Relaxed structures from a DFT study of these cases:
- solid Ca(C9H23N3)(C2H12B2N)2 (C9H23N3 has SMILES CN(C)CCN(C)CCN(C)C, C2H12B2N has SMILES [BH3-][N+]([BH3-])(C)C); molecular crystal, hypothetical packing copied from the Ba analogue
- gaseous Ca(C9H23N3)(C2H12B2N)2 (C9H23N3 has SMILES CN(C)CCN(C)CCN(C)C, C2H12B2N has SMILES [BH3-][N+]([BH3-])(C)C); hypothetical packing copied from the Ba analogue

They can include metastable forms, forms that only their symmetry keeps from distorting, and reference structures, such as a clean host or a free molecule. Many lattices were held, and may come from another functional.

The crystal (Ca(C9H23N3)(C2H12B2N)2), relaxed in rev-vdW-DF2 with the lattice free:
{"group": "P2_1/c", "cell": {"a": 9.223, "b": 17.919, "c": 16.365, "beta": 118.95}, "sites": [["B", "4e", 0.1934, 0.1884, 0.4308], ["B", "4e", 0.2299, 0.1547, 0.5931], ["B", "4e", 0.3453, 0.0875, 0.1231], ["B", "4e", 0.4624, 0.6744, 0.2409], ["C", "4e", 0.0444, 0.6412, 0.0526], ["C", "4e", 0.1453, 0.7175, 0.8269], ["C", "4e", 0.1714, 0.7385, 0.4123], ["C", "4e", 0.1724, 0.0553, 0.471], ["C", "4e", 0.196, 0.6145, 0.3616], ["C", "4e", 0.2212, 0.0958, 0.8929], ["C", "4e", 0.2772, 0.6599, 0.7469], ["C", "4e", 0.31, 0.1017, 0.2651], ["C", "4e", 0.3269, 0.1943, 0.8384], ["C", "4e", 0.3316, 0.6434, 0.5254], ["C", "4e", 0.3327, 0.6137, 0.8967], ["C", "4e", 0.4514, 0.5353, 0.2195], ["C", "4e", 0.49, 0.5979, 0.5634], ["Ca", "4e", 0.4465, 0.2218, 0.0745], ["H", "4e", 0.0479, 0.6748, 0.8114], ["H", "4e", 0.0489, 0.7207, 0.4032], ["H", "4e", 0.0732, 0.7002, 0.0497], ["H", "4e", 0.0849, 0.6081, 0.0105], ["H", "4e", 0.0873, 0.594, 0.367], ["H", "4e", 0.0987, 0.7458, 0.2653], ["H", "4e", 0.1051, 0.0413, 0.396], ["H", "4e", 0.1111, 0.6226, 0.1258], ["H", "4e", 0.1147, 0.1301, 0.8828], ["H", "4e", 0.1172, 0.1746, 0.3472], ["H", "4e", 0.1345, 0.0171, 0.5099], ["H", "4e", 0.1534, 0.6353, 0.2905], ["H", "4e", 0.1648, 0.2476, 0.9466], ["H", "4e", 0.1776, 0.6175, 0.7131], ["H", "4e", 0.1851, 0.2175, 0.6008], ["H", "4e", 0.1874, 0.0652, 0.8269], ["H", "4e", 0.1966, 0.1084, 0.6369], ["H", "4e", 0.2099, 0.2234, 0.8185], ["H", "4e", 0.2266, 0.5743, 0.8639], ["H", "4e", 0.2271, 0.1493, 0.2316], ["H", "4e", 0.2273, 0.7253, 0.9745], ["H", "4e", 0.2309, 0.6083, 0.5236], ["H", "4e", 0.2366, 0.0498, 0.2455], ["H", "4e", 0.2449, 0.7094, 0.7018], ["H", "4e", 0.2479, 0.0554, 0.949], ["H", "4e", 0.2499, 0.1405, 0.0863], ["H", "4e", 0.2673, 0.0289, 0.1009], ["H", "4e", 0.2806, 0.5676, 0.3733], ["H", "4e", 0.3061, 0.0489, 0.4967], ["H", "4e", 0.3147, 0.162, 0.7777], ["H", "4e", 0.3439, 0.1797, 0.4597], ["H", "4e", 0.349, 0.6906, 0.5725], ["H", "4e", 0.3542, 0.6276, 0.9672], ["H", "4e", 0.3565, 0.5325, 0.2417], ["H", "4e", 0.3597, 0.67, 0.2683], ["H", "4e", 0.371, 0.1094, 0.3414], ["H", "4e", 0.3797, 0.1541, 0.6197], ["H", "4e", 0.3898, 0.5433, 0.1432], ["H", "4e", 0.3921, 0.6844, 0.1561], ["H", "4e", 0.3937, 0.6365, 0.755], ["H", "4e", 0.4232, 0.2368, 0.8564], ["H", "4e", 0.4405, 0.2257, 0.2196], ["H", "4e", 0.4442, 0.5861, 0.9032], ["H", "4e", 0.4538, 0.0868, 0.0996], ["H", "4e", 0.4775, 0.5543, 0.5129], ["H", "4e", 0.4788, 0.5175, 0.7622], ["H", "4e", 0.4893, 0.069, 0.8718], ["N", "4e", 0.1367, 0.1333, 0.4852], ["N", "4e", 0.2827, 0.6737, 0.4312], ["N", "4e", 0.2994, 0.6815, 0.8393], ["N", "4e", 0.3653, 0.1445, 0.9183], ["N", "4e", 0.4354, 0.0987, 0.2332]]}

A free molecule (4 B, 13 C, 1 Ca, 47 H and 5 N atoms), relaxed in rev-vdW-DF2:
70
pbc="F F F"
H 0.924 4.396 -2.446
H 0.31 2.816 -3.026
H 2.01 3.284 -3.36
H 3.083 2.942 0.124
H 2.52 4.467 -0.627
H 3.612 3.355 -1.536
H -3.011 -2.624 -3.537
H -1.836 -1.292 -3.79
H -3.592 -0.946 -3.851
H -4.899 -1.007 -1.813
H -4.106 -1.424 -0.263
H -4.324 -2.69 -1.508
H -2.871 1.929 0.984
H -1.446 2.809 1.59
H -2.753 2.333 2.733
H -3.058 -0.035 3.285
H -2.035 -1.272 2.478
H -3.204 -0.343 1.52
H 1.726 -4.296 0.127
H 0.294 -3.684 -0.775
H 0.387 -3.451 0.975
H 2.83 -1.293 -1.703
H 1.544 -2.389 -2.281
H 3.036 -3.075 -1.554
H 2.951 0.608 3.331
H 1.931 1.734 2.365
H 3.108 0.71 1.542
H -1.133 1.012 4.145
H -0.018 1.852 3.047
H 3.307 -1.111 0.512
H 3.335 -2.835 0.954
H 0.951 -0.151 4.308
H -0.13 -1.2 3.371
H 1.318 -2.398 2.465
H 2.846 -1.667 2.986
H 0.144 3.944 -0.036
H 2.935 1.093 -2.376
H -3.345 0.977 -2.164
H -1.852 -3.32 -1.374
H 0.734 2.168 0.698
H -0.586 2.25 -0.824
H 2.236 0.662 -0.539
H 1.001 0.62 -2.14
H -2.422 0.445 -0.46
H -1.383 0.503 -2.19
H -1.623 -1.86 -0.01
H -0.589 -1.789 -1.746
C 1.187 3.343 -2.63
C 2.778 3.415 -0.819
C -2.814 -1.554 -3.365
C -4.115 -1.621 -1.343
C -2.181 2.03 1.831
C -2.498 -0.283 2.358
C 0.982 -3.473 0.052
C 2.307 -2.238 -1.505
C 2.397 0.742 2.377
C -0.563 0.907 3.195
C 2.673 -1.945 0.85
C 0.419 -0.246 3.336
C 2.058 -1.626 2.203
N 1.597 2.698 -1.357
N -2.793 -1.27 -1.91
N -1.489 0.746 2.059
N 1.653 -2.184 -0.185
N 1.38 -0.314 2.219
B 0.394 2.782 -0.314
B 1.975 1.177 -1.628
B -2.475 0.274 -1.676
B -1.65 -2.125 -1.223
Ca -0.079 0.004 -0.134
